Computed values

a search for surface states (r²SCAN) gives AlCuTeS (Cc) (remark: may differ on a face or cut of like energy) a calculated portion of the bandgap spanned by surface states of 0.58 eV, a calculated extension of filled surface states into the gap from the valence band edge of 0.01 eV and a calculated extension of empty surface states into the gap from the conduction band edge of 0.57 eV.
r²SCAN+rVV10 predicts that Ni3Th3As4 (I-43d) has a formation enthalpy of -1.19 eV per atom.
r2SCAN meta-GGA gives TaCsAs2 (C2/c) a shear modulus μ of 6 GPa and a modulus of elasticity in tension of 15 GPa.
r2SCAN meta-GGA gives CsSc2OTeSe (P4mm) a net magnetic moment μ of 0.00 μ_B/atom.
r²SCAN+rVV10 gives AgSr4LiAs2Te2 (Pmmn) a bulk modulus K of 44 GPa.
r²SCAN+D4 gives NiPtP4 (P-1) a calculated direct band gap of 0.47 eV and a calculated band gap including spin-orbit coupling of 0.32 eV.
r2SCAN meta-GGA gives 2H-WS2 (P63/mmc) a net magnetic moment μ of 0.00 μ_B/atom.
r2SCAN meta-GGA gives ScBiO3 (C2/c) an ε_∞ of 5.27, a min ω_opt(Γ) of 49 1/cm and a highest Γ-point phonon frequency including LO–TO splitting of 662 1/cm.
r2SCAN meta-GGA predicts that Ca2Pb3O8 (C2/m) has a ρ of 6.95 g/cm3, an energy relative to competing phases of 19 meV per atom and an atomisation energy per atom of 4.43 eV per atom.
r²SCAN-L predicts that Mo2Mg2C (P-3m1) has a cell volume per atom of 15.8 Å3/atom.
r2SCAN meta-GGA predicts that CuSc7O12 (R-3) has a bulk modulus K of 178 GPa.
optB86b-vdW gives CuI (Cmcm) a ρ of 5.55 g/cm3 and an energy relative to competing phases of 53 meV per atom. Experiment gives CuI (marshite, F-43m) a density of 5.71 g/cm³ (X-ray density from cell).
r²SCAN-L predicts that Al2Rh3Ti (Cmmm) has a net magnetic moment μ of 0.00 μ_B/atom.
r2SCAN meta-GGA gives MgMnSi (P4/nmm) a ρ of 3.56 g/cm3, an energy relative to competing phases of 33 meV per atom, an atomisation energy per atom of 3.45 eV per atom and an electronic density of states at the Fermi level N(E_F) of 0.39 per eV per atom.
r²SCAN+rVV10 predicts that the (10-10) surface of TeS (P3121) has an E_vac − E_VBM of 5.19 eV.
r²SCAN+rVV10 gives MoB2S4 (P-6) a net magnetic moment μ of 0.00 μ_B/atom.